First-principles data

We ran MS-B86bl on a (110) film of CHfSiZr (about 12 Å thick (on the ordered crystal's own axes), with Ge for the outermost Si) and found that its average DOS within approximately ±0.2 eV of the Fermi level is 0.214 states/eV per atom.

We ran vdW-DF3-opt2 on a (101) slab of Hf4NiSn (space group P4/mcc, tetragonal) (6.3 Å film) and found that its average DOS within approximately ±0.2 eV of the Fermi level is 1.115 states/eV per atom.

When a (001) slab of Pt6Rh2Ru (space group C2/m, monoclinic) (7.8 Å film) is calculated with LDA, the average DOS within approximately ±0.2 eV of the Fermi level is 1.796 states/eV per atom.

When a (110) slab of Ag4MgPd5 (space group P4/mmm, tetragonal) (6.7 Å film) is calculated with HISS (remark: doubtful: the cells may differ in a second way, such as a distortion that only some of them made, so their differences needn't come from the stated change), the average DOS within approximately ±0.2 eV of the Fermi level is 0.165 states/eV per atom.

We ran r2SCAN+D3(BJ)+SOC on a (001) slab of CuRu6Ta5 (space group Immm, orthorhombic) (13.1 Å film) (remark: doubtful) and found that its average DOS within approximately ±0.2 eV of the Fermi level is 0.604 states/eV per atom.

When a (100) slab of AuCu2NiSn2 (space group C2/m, monoclinic) (13.0 Å film) is calculated with WC, the average DOS within approximately ±0.2 eV of the Fermi level is 0.438 states/eV per atom.

When a (010) film of In2Sc3Se6 (about 12 Å thick (on the ordered crystal's own axes), with Bi for the outermost In) is calculated with HISS+SOC, the average DOS within approximately ±0.2 eV of the Fermi level is 0.227 states/eV per atom.

We ran r2SCAN+D3(BJ)-ATM+SOC on the (100) surface of HfNbPd (space group P4/nmm) (5.1 Å film) and found that its average DOS within approximately ±0.2 eV of the Fermi level is 1.013 states/eV per atom.

We ran r²SCAN on Ru3Sc4Si (space group P4/mmm, tetragonal) and found that its average DOS within approximately ±0.2 eV of the Fermi level is 0.483 states/eV per atom.

When a (110) film of SrTl (about 8 Å thick, with Ba for the outermost Sr) is calculated with PBEsol (remark: doubtful), the average DOS within approximately ±0.2 eV of the Fermi level is 0.545 states/eV per atom.

We ran HSE12s+SOC on NbMoO4 (space group I-4m2) and found that its average DOS within approximately ±0.2 eV of the Fermi level is 0.211 states/eV per atom.

We ran r²SCAN on a (100) slab of IrNb2Si2 (space group P4/mbm, tetragonal) (12.2 Å film) and found that its average DOS within approximately ±0.2 eV of the Fermi level is 0.570 states/eV per atom.